Computed values

Nb₃O₂₄Sc₁₁ (space group P1), v_Sc defect, 1a position with (x, y, z) = (0.02, 0.8, 0.68) by hybrid DFT (HSE06) => (2+/3+) thermodynamic transition level above the valence band edge 0.58 eV, (2+/3+) thermodynamic transition level below the conduction band edge 4.21 eV, (+/2+) thermodynamic transition level above the valence band edge 1.30 eV, (+/2+) thermodynamic transition level below the conduction band edge 3.50 eV, (0/+) thermodynamic transition level above the valence band edge 1.39 eV, (0/+) thermodynamic transition level below the conduction band edge 3.41 eV
double perovskite Ba₂O₆SbY (111), outermost layer a half-occupied layer of Y, subsurface BaO₃, from the bulk band edges by hybrid DFT (HSE06) => VBM depth below vacuum 3.8 eV
monoclinic ZrO2 (space group P21/c), F on O's site next to interstitial H by DFT (r2SCAN) => metastable (+/2+) thermodynamic transition level above the valence band edge 4.07 eV, metastable (0/+) thermodynamic transition level above the valence band edge 1.91 eV
NiTa3S6 (space group P6322), (10-11) surface, ending in S over S, Ta, S, S, Ta, S, S, Ta, S and Ni and, on the other side, ending in Ta over S, S, Ta, S and Ni by DFT (r2SCAN) => averaged surface energy E_surf 1.38 J m⁻², azimuthally averaged mean surface stress (tensile > 0) 0.7 N/m
TeZn, N_Te defect by r2SCAN+rVV10 with HSE06 band edges => (−/0) thermodynamic transition level above the valence band edge 0.08 eV, (−/0) thermodynamic transition level below the conduction band edge 2.24 eV
rhombohedral AlF₃, Hᵢ defect by r2SCAN with HSE06 band edges => (0/+) thermodynamic transition level above the valence band edge 6.64 eV, (0/+) thermodynamic transition level below the conduction band edge 3.87 eV, (−/0) thermodynamic transition level above the valence band edge 8.02 eV, (−/0) thermodynamic transition level below the conduction band edge 2.49 eV
molybdenite (MoS₂) (space group P6₃/mmc), (P_S–Ta_Mo) defect complex by DFT (r2SCAN) => Eb (positive means attraction) for P_S⁻ + Ta_Mo⁻ → (P_S-Ta_Mo)²⁻ -0.72 eV
Mg₂P₄SiSn (space group I4̄), v_Mg defect, Wyckoff 2c, x = 0, y = 0.5, z = 0.25 by DD-RSH-CAM (remark: further charges may be stable) => (2−/−) thermodynamic transition level above the valence band edge 1.19 eV, (2−/−) thermodynamic transition level below the conduction band edge 1.31 eV